Computed values

Hf3S4Se2, V substituting for Hf in a sheet, 1 in 12 | HSE06 | substitution energy 2.47 eV
Hf2TiIr2PdZnIn2 (Amm2, #38) | PET-MAD-S 1.6 (machine-learned potential) | energy of formation -0.67 eV per atom
Pb3SnSe2Te2 (P1, #1), bismuth incorporated on the tellurium sublattice (next to 4 Pb and 2 Sn), 1/8 substitution | PBEsol | theoretical gap between filled and empty levels 0.000 eV
SnI2O6F2 (P21, #4), neutral iodine-site vacancy (site 2 of 2), 44-atom cell, chemical potentials of the pure elements | r²SCAN+D3(BJ) (remark: doubtful) | defect formation energy 4.14 eV
Cu2SiTe4 (P-42m, #111) | PBEsol | density of states within about 0.4 eV of the Fermi level 0.627 states/eV per atom
CrB-type YSi, indium incorporated on the silicon sublattice, 1/16 substitution | r2SCAN | density of states within about 0.4 eV of the Fermi level 0.510 states/eV per atom
intermetallic Mg4ZrAg5 (P4/mmm, #123), (110) facet, film 6.8 angstroms in thickness | HSE06 (remark: doubtful: it includes the strain energy of another functional's geometry) | surface energy 1.00 J/m²
intermetallic NpAl3 (Pm-3m, #221), zirconium incorporated on the neptunium sublattice, 1/8 substitution | r2SCAN (remark: not the ground state) | density of states within about 0.4 eV of the Fermi level 0.829 states/eV per atom | spin polarisation near the Fermi level 50.03 % | net spin moment of the cell 26.58 μB | largest spin moment on one atom 3.428 μB
beryllium cadmium telluride BeCd3Te4 (I-42m, #121), gold incorporated on the cadmium sublattice (site 1 of 2), 1/15 substitution | HSE06 (remark: doubtful) | net spin moment of the cell 1 μB
BiSbSeTe2 (Cm, #8), tin incorporated on the bismuth sublattice (next to 3 Se and 3 Te), 1/6 substitution | vdW-DF (remark: doubtful) | net spin moment of the cell 0.403 μB | largest spin moment on one atom 0.058 μB
lanthanum platinum germanide LaPtGe2 (Cmcm, #63), (001) facet, film 11.0 angstroms in thickness | rev-vdW-DF2 | theoretical band gap 0.00 eV
Mg3Pb5S7Se (Cm, #8), tellurium incorporated on the sulfur sublattice (site 7 of 7), 1/21 substitution | PBEsol | substitution energy 0.93 eV